1. WCoNi$_2$ (No. 119): r2SCAN net spin moment 0.0 μ_B/atom